Calculated properties

RaPo (P63/mmc), temperature: 300; Boltzmann equation in PET-MAD, on a structure that the potential relaxed and DFT didn't; off-diagonal share of the lattice thermal conductivity at 300 K in an MLIP-based BTE calculation 9.13 %; 4-phonon scattering normalised by total scattering for heat-transporting modes at 300 K (phonon Boltzmann equation, MLFF) 17.3 %; Λ50 at 300 K (phonon BTE, MLIP) 9.8 nm; phonon thermal conductivity along a at 300 K from the BTE with MLIP force constants 1.08 W/(m K); lattice contribution to the thermal conductivity along b at 300 K (Boltzmann transport, ML interatomic potential) 1.08 W/(m K); c-axis κ_lat at 300 K from Boltzmann transport with a machine-learned force field 0.88 W/(m K)
Cs4Hg3Zn3Sn2Se12 (C2/c), temperature: 300; Boltzmann equation in PET-MAD, on a structure that the potential relaxed and DFT didn't; off-diagonal share of the lattice thermal conductivity at 300 K in an MLIP-based BTE calculation 36.65 %; 4-phonon scattering normalised by total scattering for heat-transporting modes at 300 K (phonon Boltzmann equation, MLFF) 15.6 %; Λ50 at 300 K (phonon BTE, MLIP) 39.7 nm; phonon thermal conductivity along a at 300 K from the BTE with MLIP force constants 0.42 W/(m K); lattice contribution to the thermal conductivity along b at 300 K (Boltzmann transport, ML interatomic potential) 0.44 W/(m K); c-axis κ_lat at 300 K from Boltzmann transport with a machine-learned force field 0.28 W/(m K)
orthorhombic Cu2BeSiSe4 (Pmn21, orthorhombic), temperature: 300; Boltzmann equation in PET-MAD, on a structure that the potential relaxed and DFT didn't; off-diagonal share of the lattice thermal conductivity at 300 K in an MLIP-based BTE calculation 2.43 %; 4-phonon scattering normalised by total scattering for heat-transporting modes at 300 K (phonon Boltzmann equation, MLFF) 10.8 %; Λ50 at 300 K (phonon BTE, MLIP) 117.0 nm; phonon thermal conductivity along a at 300 K from the BTE with MLIP force constants 6.66 W/(m K); lattice contribution to the thermal conductivity along b at 300 K (Boltzmann transport, ML interatomic potential) 5.58 W/(m K); c-axis κ_lat at 300 K from Boltzmann transport with a machine-learned force field 6.23 W/(m K)
monoclinic Ag2NiMnO4 (P2/m, monoclinic), temperature: 300; Boltzmann equation in PET-OMat, on a structure that the potential relaxed and DFT didn't; off-diagonal share of the lattice thermal conductivity at 300 K in an MLIP-based BTE calculation 1.00 %; 4-phonon scattering normalised by total scattering for heat-transporting modes at 300 K (phonon Boltzmann equation, MLFF) 14.9 %; Λ50 at 300 K (phonon BTE, MLIP) 37.8 nm; phonon thermal conductivity along a at 300 K from the BTE with MLIP force constants 13.90 W/(m K); lattice contribution to the thermal conductivity along b at 300 K (Boltzmann transport, ML interatomic potential) 16.16 W/(m K); c-axis κ_lat at 300 K from Boltzmann transport with a machine-learned force field 21.96 W/(m K)
Ba2TiSn2O8 (C2/m), temperature: 300; Boltzmann equation in PET-MAD, on a structure that the potential relaxed and DFT didn't; off-diagonal share of the lattice thermal conductivity at 300 K in an MLIP-based BTE calculation 7.67 %; 4-phonon scattering normalised by total scattering for heat-transporting modes at 300 K (phonon Boltzmann equation, MLFF) 5.3 %; Λ50 at 300 K (phonon BTE, MLIP) 42.2 nm; phonon thermal conductivity along a at 300 K from the BTE with MLIP force constants 3.43 W/(m K); lattice contribution to the thermal conductivity along b at 300 K (Boltzmann transport, ML interatomic potential) 4.76 W/(m K); c-axis κ_lat at 300 K from Boltzmann transport with a machine-learned force field 4.84 W/(m K)
Be4Sc2CO2N2 (I4/mmm), temperature: 300; Boltzmann equation in PET-MAD, on a structure that the potential relaxed and DFT didn't; off-diagonal share of the lattice thermal conductivity at 300 K in an MLIP-based BTE calculation 1.36 %; 4-phonon scattering normalised by total scattering for heat-transporting modes at 300 K (phonon Boltzmann equation, MLFF) 7.2 %; Λ50 at 300 K (phonon BTE, MLIP) 23.9 nm; phonon thermal conductivity along a at 300 K from the BTE with MLIP force constants 35.98 W/(m K); lattice contribution to the thermal conductivity along b at 300 K (Boltzmann transport, ML interatomic potential) 35.98 W/(m K); c-axis κ_lat at 300 K from Boltzmann transport with a machine-learned force field 11.41 W/(m K)
Mn2In2O7 (Fd-3m), temperature: 300, grain: 50; Boltzmann equation in PET-OMat, on a structure that the potential relaxed and DFT didn't; off-diagonal share of the lattice thermal conductivity at 300 K in an MLIP-based BTE calculation 25.18 %; 4-phonon scattering normalised by total scattering for heat-transporting modes at 300 K (phonon Boltzmann equation, MLFF) 17.3 %; Λ50 at 300 K (phonon BTE, MLIP) 12.3 nm; phonon thermal conductivity along a at 300 K from the BTE with MLIP force constants 3.18 W/(m K); lattice contribution to the thermal conductivity along b at 300 K (Boltzmann transport, ML interatomic potential) 3.18 W/(m K); c-axis κ_lat at 300 K from Boltzmann transport with a machine-learned force field 3.18 W/(m K)
orthorhombic HfZrI2Br2 (Pmma, orthorhombic), temperature: 300; Boltzmann equation in PET-MAD, on a structure that the potential relaxed and DFT didn't; off-diagonal share of the lattice thermal conductivity at 300 K in an MLIP-based BTE calculation 0.32 %; 4-phonon scattering normalised by total scattering for heat-transporting modes at 300 K (phonon Boltzmann equation, MLFF) 5.0 %; Λ50 at 300 K (phonon BTE, MLIP) 75.3 nm; phonon thermal conductivity along a at 300 K from the BTE with MLIP force constants 0.49 W/(m K); lattice contribution to the thermal conductivity along b at 300 K (Boltzmann transport, ML interatomic potential) 13.44 W/(m K); c-axis κ_lat at 300 K from Boltzmann transport with a machine-learned force field 11.22 W/(m K)
orthorhombic Rb2UMoSb2O12 (Pmc21, orthorhombic), temperature: 300; Boltzmann equation in PET-OMat, on a structure that the potential relaxed and DFT didn't; off-diagonal share of the lattice thermal conductivity at 300 K in an MLIP-based BTE calculation 35.00 %; 4-phonon scattering normalised by total scattering for heat-transporting modes at 300 K (phonon Boltzmann equation, MLFF) 9.0 %; Λ50 at 300 K (phonon BTE, MLIP) 2.4 nm; phonon thermal conductivity along a at 300 K from the BTE with MLIP force constants 1.41 W/(m K); lattice contribution to the thermal conductivity along b at 300 K (Boltzmann transport, ML interatomic potential) 1.03 W/(m K); c-axis κ_lat at 300 K from Boltzmann transport with a machine-learned force field 1.05 W/(m K)
tetragonal K2Ba4Mg3Ge4S16 (I-42d, tetragonal), temperature: 300; Boltzmann equation in PET-MAD, on a structure that the potential relaxed and DFT didn't; off-diagonal share of the lattice thermal conductivity at 300 K in an MLIP-based BTE calculation 19.18 %; 4-phonon scattering normalised by total scattering for heat-transporting modes at 300 K (phonon Boltzmann equation, MLFF) 5.2 %; Λ50 at 300 K (phonon BTE, MLIP) 53.4 nm; phonon thermal conductivity along a at 300 K from the BTE with MLIP force constants 1.08 W/(m K); lattice contribution to the thermal conductivity along b at 300 K (Boltzmann transport, ML interatomic potential) 1.08 W/(m K); c-axis κ_lat at 300 K from Boltzmann transport with a machine-learned force field 1.01 W/(m K)
rhombohedral CsCu3In6SiTe13 (R3, rhombohedral), temperature: 300; Boltzmann equation in PET-MAD, on a structure that the potential relaxed and DFT didn't; off-diagonal share of the lattice thermal conductivity at 300 K in an MLIP-based BTE calculation 9.00 %; 4-phonon scattering normalised by total scattering for heat-transporting modes at 300 K (phonon Boltzmann equation, MLFF) 12.0 %; Λ50 at 300 K (phonon BTE, MLIP) 60.9 nm; phonon thermal conductivity along a at 300 K from the BTE with MLIP force constants 1.00 W/(m K); lattice contribution to the thermal conductivity along b at 300 K (Boltzmann transport, ML interatomic potential) 1.00 W/(m K); c-axis κ_lat at 300 K from Boltzmann transport with a machine-learned force field 0.96 W/(m K)
tetragonal CuAu2TaTe4 (P-42m, tetragonal), temperature: 300; Boltzmann equation in PET-MAD, on a structure that the potential relaxed and DFT didn't; off-diagonal share of the lattice thermal conductivity at 300 K in an MLIP-based BTE calculation 2.00 %; 4-phonon scattering normalised by total scattering for heat-transporting modes at 300 K (phonon Boltzmann equation, MLFF) 21.5 %; Λ50 at 300 K (phonon BTE, MLIP) 159.4 nm; phonon thermal conductivity along a at 300 K from the BTE with MLIP force constants 2.06 W/(m K); lattice contribution to the thermal conductivity along b at 300 K (Boltzmann transport, ML interatomic potential) 2.06 W/(m K); c-axis κ_lat at 300 K from Boltzmann transport with a machine-learned force field 2.01 W/(m K)
triclinic K2Ba4Sn7Sb2O24 (P-1, triclinic), temperature: 300; Boltzmann equation in PET-MAD, on a structure that the potential relaxed and DFT didn't; off-diagonal share of the lattice thermal conductivity at 300 K in an MLIP-based BTE calculation 8.99 %; 4-phonon scattering normalised by total scattering for heat-transporting modes at 300 K (phonon Boltzmann equation, MLFF) 3.5 %; Λ50 at 300 K (phonon BTE, MLIP) 31.3 nm; phonon thermal conductivity along a at 300 K from the BTE with MLIP force constants 1.85 W/(m K); lattice contribution to the thermal conductivity along b at 300 K (Boltzmann transport, ML interatomic potential) 3.41 W/(m K); c-axis κ_lat at 300 K from Boltzmann transport with a machine-learned force field 4.81 W/(m K)
Ni4Se2ClO6F3 (Pc), temperature: 300; Boltzmann equation in PET-OMat, on a structure that the potential relaxed and DFT didn't; off-diagonal share of the lattice thermal conductivity at 300 K in an MLIP-based BTE calculation 20.15 %; 4-phonon scattering normalised by total scattering for heat-transporting modes at 300 K (phonon Boltzmann equation, MLFF) 6.9 %; Λ50 at 300 K (phonon BTE, MLIP) 21.7 nm; phonon thermal conductivity along a at 300 K from the BTE with MLIP force constants 1.88 W/(m K); lattice contribution to the thermal conductivity along b at 300 K (Boltzmann transport, ML interatomic potential) 2.14 W/(m K); c-axis κ_lat at 300 K from Boltzmann transport with a machine-learned force field 2.56 W/(m K)
hexagonal YScO3 (P63cm, hexagonal), temperature: 300; Boltzmann equation in PET-MAD, on a structure that the potential relaxed and DFT didn't; off-diagonal share of the lattice thermal conductivity at 300 K in an MLIP-based BTE calculation 6.44 %; 4-phonon scattering normalised by total scattering for heat-transporting modes at 300 K (phonon Boltzmann equation, MLFF) 5.3 %; Λ50 at 300 K (phonon BTE, MLIP) 59.1 nm; phonon thermal conductivity along a at 300 K from the BTE with MLIP force constants 10.59 W/(m K); lattice contribution to the thermal conductivity along b at 300 K (Boltzmann transport, ML interatomic potential) 10.59 W/(m K); c-axis κ_lat at 300 K from Boltzmann transport with a machine-learned force field 10.47 W/(m K); vs experimental value: YScO3 (cubic sesquioxide, Ia-3): thermal conductivity 4.1 W/(m K) (single crystal, undoped)
rhombohedral GaAl4As5 (R3m, rhombohedral), temperature: 300; Boltzmann equation in PET-MAD, on a structure that the potential relaxed and DFT didn't; off-diagonal share of the lattice thermal conductivity at 300 K in an MLIP-based BTE calculation 0.00 %; 4-phonon scattering normalised by total scattering for heat-transporting modes at 300 K (phonon Boltzmann equation, MLFF) 14.0 %; Λ50 at 300 K (phonon BTE, MLIP) 211.5 nm; phonon thermal conductivity along a at 300 K from the BTE with MLIP force constants 50.32 W/(m K); lattice contribution to the thermal conductivity along b at 300 K (Boltzmann transport, ML interatomic potential) 50.32 W/(m K); c-axis κ_lat at 300 K from Boltzmann transport with a machine-learned force field 31.07 W/(m K)
orthorhombic CuCdPtSnO6 (Pmma, orthorhombic), temperature: 300; Boltzmann equation in PET-MAD, on a structure that the potential relaxed and DFT didn't; off-diagonal share of the lattice thermal conductivity at 300 K in an MLIP-based BTE calculation 2.14 %; 4-phonon scattering normalised by total scattering for heat-transporting modes at 300 K (phonon Boltzmann equation, MLFF) 9.3 %; Λ50 at 300 K (phonon BTE, MLIP) 47.7 nm; phonon thermal conductivity along a at 300 K from the BTE with MLIP force constants 12.10 W/(m K); lattice contribution to the thermal conductivity along b at 300 K (Boltzmann transport, ML interatomic potential) 20.69 W/(m K); c-axis κ_lat at 300 K from Boltzmann transport with a machine-learned force field 8.16 W/(m K)
Al2SnTe (I-42d), temperature: 300; Boltzmann equation in PET-MAD, on a structure that the potential relaxed and DFT didn't; off-diagonal share of the lattice thermal conductivity at 300 K in an MLIP-based BTE calculation 0.53 %; 4-phonon scattering normalised by total scattering for heat-transporting modes at 300 K (phonon Boltzmann equation, MLFF) 11.3 %; Λ50 at 300 K (phonon BTE, MLIP) 170.3 nm; phonon thermal conductivity along a at 300 K from the BTE with MLIP force constants 19.29 W/(m K); lattice contribution to the thermal conductivity along b at 300 K (Boltzmann transport, ML interatomic potential) 19.29 W/(m K); c-axis κ_lat at 300 K from Boltzmann transport with a machine-learned force field 17.71 W/(m K)
tetragonal ScAsO4 (I41/amd, tetragonal), temperature: 300; Boltzmann equation in PET-MAD, on a structure that the potential relaxed and DFT didn't; off-diagonal share of the lattice thermal conductivity at 300 K in an MLIP-based BTE calculation 4.74 %; 4-phonon scattering normalised by total scattering for heat-transporting modes at 300 K (phonon Boltzmann equation, MLFF) 6.9 %; Λ50 at 300 K (phonon BTE, MLIP) 25.6 nm; phonon thermal conductivity along a at 300 K from the BTE with MLIP force constants 9.33 W/(m K); lattice contribution to the thermal conductivity along b at 300 K (Boltzmann transport, ML interatomic potential) 9.33 W/(m K); c-axis κ_lat at 300 K from Boltzmann transport with a machine-learned force field 13.28 W/(m K)
LiZn2GaO4 (I-42m), temperature: 300; Boltzmann equation in PET-MAD, on a structure that the potential relaxed and DFT didn't; off-diagonal share of the lattice thermal conductivity at 300 K in an MLIP-based BTE calculation 0.69 %; 4-phonon scattering normalised by total scattering for heat-transporting modes at 300 K (phonon Boltzmann equation, MLFF) 7.3 %; Λ50 at 300 K (phonon BTE, MLIP) 101.9 nm; phonon thermal conductivity along a at 300 K from the BTE with MLIP force constants 22.90 W/(m K); lattice contribution to the thermal conductivity along b at 300 K (Boltzmann transport, ML interatomic potential) 22.90 W/(m K); c-axis κ_lat at 300 K from Boltzmann transport with a machine-learned force field 25.73 W/(m K)
orthorhombic LiLaPt2O4 (Ama2, orthorhombic), temperature: 300; Boltzmann equation in PET-MAD, on a structure that the potential relaxed and DFT didn't; off-diagonal share of the lattice thermal conductivity at 300 K in an MLIP-based BTE calculation 2.22 %; 4-phonon scattering normalised by total scattering for heat-transporting modes at 300 K (phonon Boltzmann equation, MLFF) 5.0 %; Λ50 at 300 K (phonon BTE, MLIP) 52.8 nm; phonon thermal conductivity along a at 300 K from the BTE with MLIP force constants 8.87 W/(m K); lattice contribution to the thermal conductivity along b at 300 K (Boltzmann transport, ML interatomic potential) 8.53 W/(m K); c-axis κ_lat at 300 K from Boltzmann transport with a machine-learned force field 7.69 W/(m K)
orthorhombic CsNaSnTe3 (Pbca, orthorhombic), temperature: 300; Boltzmann equation in PET-MAD, on a structure that the potential relaxed and DFT didn't; off-diagonal share of the lattice thermal conductivity at 300 K in an MLIP-based BTE calculation 47.19 %; 4-phonon scattering normalised by total scattering for heat-transporting modes at 300 K (phonon Boltzmann equation, MLFF) 17.5 %; Λ50 at 300 K (phonon BTE, MLIP) 10.0 nm; phonon thermal conductivity along a at 300 K from the BTE with MLIP force constants 0.19 W/(m K); lattice contribution to the thermal conductivity along b at 300 K (Boltzmann transport, ML interatomic potential) 0.26 W/(m K); c-axis κ_lat at 300 K from Boltzmann transport with a machine-learned force field 0.19 W/(m K)
tetragonal Mg2ZnAs2 (I41/acd, tetragonal), temperature: 300; Boltzmann equation in PET-MAD, on a structure that the potential relaxed and DFT didn't; off-diagonal share of the lattice thermal conductivity at 300 K in an MLIP-based BTE calculation 38.60 %; 4-phonon scattering normalised by total scattering for heat-transporting modes at 300 K (phonon Boltzmann equation, MLFF) 11.5 %; Λ50 at 300 K (phonon BTE, MLIP) 25.9 nm; phonon thermal conductivity along a at 300 K from the BTE with MLIP force constants 0.98 W/(m K); lattice contribution to the thermal conductivity along b at 300 K (Boltzmann transport, ML interatomic potential) 0.98 W/(m K); c-axis κ_lat at 300 K from Boltzmann transport with a machine-learned force field 0.80 W/(m K)
monoclinic NbPO5 (Cc, monoclinic), temperature: 300; Boltzmann equation in PET-MAD, on a structure that the potential relaxed and DFT didn't; off-diagonal share of the lattice thermal conductivity at 300 K in an MLIP-based BTE calculation 11.00 %; 4-phonon scattering normalised by total scattering for heat-transporting modes at 300 K (phonon Boltzmann equation, MLFF) 22.0 %; Λ50 at 300 K (phonon BTE, MLIP) 8.1 nm; phonon thermal conductivity along a at 300 K from the BTE with MLIP force constants 4.58 W/(m K); lattice contribution to the thermal conductivity along b at 300 K (Boltzmann transport, ML interatomic potential) 1.62 W/(m K); c-axis κ_lat at 300 K from Boltzmann transport with a machine-learned force field 3.88 W/(m K)